With r2SCAN on HSE06 geometries, we obtain for a nearest-neighbor Be_B–Be_B pair in hexagonal BN (at the measured lattice, charge +1, spin 3/2, about C1 symmetry, nucleus: B with 3 N at 1.42 to 1.45 Å, 3.12 Å from the atom with the most spin) (remark: in a test radical the isotropic part was over 25% off the all-electron value) an isotropic ¹¹B hyperfine coupling constant of -8.79 MHz and an axial part b of the boron-11 hyperfine tensor (where A∥ = a + 2b) of -1.22 MHz.